## Ti₃SiO₈ in P3m1
DFT (PBEsol) results
reciprocal of the direction-averaged inverse hole effective mass: 1.757 mₑ

## Ge₃S₂I₂ in C2/m, free-standing 2D crystal, 2 monolayers
r2SCAN meta-GGA results
remark: doubtful
reciprocal of the direction-averaged inverse hole effective mass: 0.141 mₑ

## FrYO2 in P63/mmc
BEEF-vdW results
reciprocal of the direction-averaged inverse hole effective mass: 0.921 mₑ

## CdZn2HgSe3Te in Cm
HSE06 hybrid DFT results
reciprocal of the direction-averaged inverse hole effective mass: 0.213 mₑ
ΔE_mix vs. R3m CdHg₃Se₃Te and R3m CdZn₃Se₃Te: 2.534 meV atom⁻¹

## AgCd₂BSe₄ in I4̄
DFT (PBEsol) results
reciprocal of the direction-averaged inverse hole effective mass: 0.163 mₑ
isotropic shear modulus μ (Hill approximation): 20.24 GPa
E_VRH: 54.99 GPa
elastic tensor component C11: 83.89 GPa
elastic tensor component C12: 55.63 GPa
elastic tensor component C13: 55.36 GPa

## Al3Ga5N4P4 in P1
DFT (PBEsol) results
remark: doubtful: it relaxed to a cell whose proportions differ from the given one's by over 8%
reciprocal of the direction-averaged inverse hole effective mass: 0.447 mₑ
ΔE_mix vs. Cm Ga₂NP and Cm Al₂NP: 20.27 meV atom⁻¹

## SrPb2O2Cl2 in C2/m
r²SCAN+rVV10 results
remark: doubtful
reciprocal of the direction-averaged inverse hole effective mass: 2.605 mₑ

## Sr₄Zn₂N₂AsP in Pm
DFT (PBEsol) results
reciprocal of the direction-averaged inverse hole effective mass: 0.224 mₑ
isotropic shear modulus μ (Hill approximation): 35.13 GPa
E_VRH: 87.66 GPa
maximum phonon frequency at Γ (simulation cell): 595.1 1/cm
ΔE_mix vs. P21/m Sr₂ZnNAs and P21/m Sr₂ZnNP: 1.790 meV atom⁻¹
Poisson's ratio (Hill): 0.248

## CsHg₂TlSe₄ in I222
LAK results
remark: doubtful
reciprocal of the direction-averaged inverse hole effective mass: 1.477 mₑ

## BeCd₂SeTe₂ in I4̄m2
rev-vdW-DF2 results
reciprocal of the direction-averaged inverse hole effective mass: 0.206 mₑ

## MgZnCdS2Se in Cc
DFT (PBEsol) results
reciprocal of the direction-averaged inverse hole effective mass: 0.471 mₑ
50th-percentile optical transition energy: 5.757 eV
ΔE_mix vs. Cmc21 Mg₂CdS₂Se and Cmc21 Zn₂CdS₂Se: 3.277 meV atom⁻¹

## AgGaP2Se6 in C2
r²SCAN+D3(BJ) results
reciprocal of the direction-averaged inverse hole effective mass: 0.643 mₑ
50th-percentile optical transition energy: 4.637 eV

## CsRbH₂Br₄ in I422
vdW-DF-cx results
remark: doubtful
reciprocal of the direction-averaged inverse hole effective mass: 1.099 mₑ

## 4H-CdBr₂, free-standing 2D crystal, thickness 1 layer
HSE12s results
remark: doubtful
reciprocal of the direction-averaged inverse hole effective mass: 1.006 mₑ

## Ba2AlGa3O8 in P3
DFT (PBEsol) results
remark: doubtful
reciprocal of the direction-averaged inverse hole effective mass: 2.333 mₑ

## SbBO₃ in P1̄, free-standing 2D crystal, thickness 1 layer
rVV10 results
reciprocal of the direction-averaged inverse hole effective mass: 0.888 mₑ

## Rb2Se5 in C2/m
WC results
reciprocal of the direction-averaged inverse hole effective mass: 0.468 mₑ
isotropic shear modulus μ (Hill approximation): 11.28 GPa
E_VRH: 28.64 GPa
Poisson's ratio (Hill): 0.270
longitudinal wave speed c_L in a polycrystal: 2.844 km/s

## AsSe2 in C2/m, sheet, 1 layer
r²SCAN+D3(BJ) results
reciprocal of the direction-averaged inverse hole effective mass: 0.260 mₑ

## HgSnS in P3m1
LAK results
reciprocal of the direction-averaged inverse hole effective mass: 0.525 mₑ

## Hf₂SnS₅Se in Cm
r²SCAN+rVV10 results
reciprocal of the direction-averaged inverse hole effective mass: 0.505 mₑ

## VRe2O8 in P-3m1
r²SCAN+rVV10 results
remark: doubtful: the gap is so narrow that the bands may be inverted
reciprocal of the direction-averaged inverse hole effective mass: 0.940 mₑ

## Li₄Si₂Se₅S in Cm
DFT-LDA results
reciprocal of the direction-averaged inverse hole effective mass: 0.976 mₑ
ΔE_mix vs. Cmc21 Li₂SiS₃ and Cmc21 Li₂SiSe₃: 3.440 meV atom⁻¹

## ScGaSi2O7 in C2
TASK results
reciprocal of the direction-averaged inverse hole effective mass: 2.420 mₑ

## ZrBrCl in R3m, free-standing 2D crystal, 3 monolayers
r2SCAN meta-GGA results
reciprocal of the direction-averaged inverse hole effective mass: 0.451 mₑ

## Ta₂RuNiSi₂ in R3m
r2SCAN meta-GGA results
reciprocal of the direction-averaged inverse hole effective mass: 0.669 mₑ

## KTlCl₂ in R3m
BLYP results
remark: doubtful
reciprocal of the direction-averaged inverse hole effective mass: 1.580 mₑ

## RbNa₂AsCl₆ in R3̄
LAK results
remark: doubtful
reciprocal of the direction-averaged inverse hole effective mass: 6.632 mₑ

## Cu4SiGeS6 in P1
r2SCAN meta-GGA results
reciprocal of the direction-averaged inverse hole effective mass: 0.504 mₑ
ΔE_mix vs. Cc Cu₂SiS₃ and Cc Cu₂GeS₃: 0.456 meV atom⁻¹

## MgPb2S3 in Immm
DFT-LDA results
remark: doubtful
reciprocal of the direction-averaged inverse hole effective mass: 0.259 mₑ

## Cs2LiIrBr6 in P-3m1
TASK results
remark: doubtful
reciprocal of the direction-averaged inverse hole effective mass: 2.931 mₑ

## BaTa₂O₆ in C2/m
DFT (PBEsol) results
reciprocal of the direction-averaged inverse hole effective mass: 1.256 mₑ
isotropic shear modulus μ (Hill approximation): 44.34 GPa
E_VRH: 114.8 GPa
Poisson's ratio (Hill): 0.294
longitudinal wave speed c_L in a polycrystal: 4.631 km/s

## SnHgSe2 in R3m
r²SCAN+D3(BJ) results
reciprocal of the direction-averaged inverse hole effective mass: 0.327 mₑ